Simulation summary

crystal; symmetry; system; theory; remark; electron affinity χ [eV]
Bi₂SSe₂; Pnma; (001) face, 11.2 Å thin film; HSE06 hybrid DFT; -; 4.1
CsTlZn₂Sb₂; P3̄m1; (112̄0) face, 6.8 Å thin film; DFT-LDA; -; 3.3
Hf₃Zr₂S₂Se₈; Cm; isolated sheet, 2L; rVV10; -; 5.2
TlCdInBr6; P312; (11-20) surface, 3.5 Å film; DFT-LDA; -; 3.7
ScI₃; R3̄; isolated sheet, 4L; WC; -; 4.1
SrHOBr; P6₃mc; (112̄0) face, 10.4 Å thin film; DFT (PBEsol); -; 1.8
PbHfO3; R-3; (11-20) surface, 8.5 Å film; vdW-DF2; -; 3.3
MgHgS₂; -; (010) slab, thickness: approx. 9 Å, indexing: ordered cell, substitution: Cd for outermost Hg; r2SCAN meta-GGA; -; 4.2
P₄N₆O; Pnnm; (010) face, 6.9 Å thin film; TASK; -; 3.5
AsS₂; -; neutral sulfur vacancy (V(S)) (next to 1 S) in a sheet, 30-site supercell; HISS; -; 3.5
CuC₄N₂H₄Cl₂; -; neutral carbon-on-nitrogen antisite (C(N)) in a sheet, 26-site supercell; r2SCAN meta-GGA; -; 4.9
Ga₂Al₂NP₃; R3m; (112̄0) face, 7.3 Å thin film; DFT (PBEsol); -; 4.0
Hg₃ZrSe₂Br₆; P2₁/c; (001) face, 13.5 Å thin film; DFT (PBEsol); -; 4.3
Ga4AlP4As; I-4m2; (100) surface, 7.8 Å film; HSE06 hybrid DFT; -; 3.9
Sn₂PtS₅Se; -; neutral sulfur vacancy (V(S)) (site 3 of 5) in a sheet, 27-site supercell; DFT (PBEsol); doubtful; 4.6
LaAlWO₆; P312; (112̄0) face, 10.1 Å thin film; DFT (PBEsol); -; 4.3